First-principles data

compound; space group; case; theory; remark; result
DyBi2O4I; P4/mmm; Dy vacancy; r²SCAN with HSE06 band edges; -; emission width at 300 K (electron capture at charge -2) 0.55 eV
InGaS3; Cmc2_1, orthorhombic; sulfur-on-indium antisite defect; r²SCAN+rVV10 with HSE06 band edges; -; emission width at 300 K (electron capture at charge 0) 0.46 eV
BS2; P2_1/c, monoclinic; boron vacancy, Wyckoff 4e, x = 0.02, y = 0.13, z = 0.25; r²SCAN+rVV10 with HSE06 band edges; -; emission width at 300 K (electron capture at charge 0) 0.39 eV
calcium ferrite-type MgAl2O4; Pnma; Mg on Al's site, site 4c at 0.06 0.25 0.38; r²SCAN with HSE06 band edges; further charges may be stable; emission width at 300 K (electron capture at charge 0) 0.95 eV